DFT results

When the (010) face of In2Ga2AlP5 [Imm2] (6.0 Å thick film) is calculated with TPSS, the computed band gap is 0.25 eV.
When YScAl4N6 [Pm] is calculated with mBJ, the computed band gap is 2.28 eV.